Simulation summary

## Ru₂YbGe₂ (I4/mmm, no. 139)
r²SCAN results
calculated energy band gap: 0.00 eV

## Al₄GaP₂As₃ (I4̄m2, no. 119), (100) surface plane, 5.9-Å-thick slab
HSE06 results
calculated energy band gap: 0.98 eV

## ordered In₀.₅Ga₀.₅Te (P3̄m1, no. 164), freestanding sheet, 1 layer thick
r2SCAN+D3(BJ) results
calculated energy band gap: 1.76 eV

## PbMg₂S₃ (P3̄m1, no. 164), (112̄0) surface plane, 7.6-Å-thick slab
HISS results
calculated energy band gap: 2.68 eV